Simulation summary

## (110) cubic LiRuAl₂ surface (space group Fm3̄m, No. 225)
r2SCAN results
surface energy: 1.49 J/m2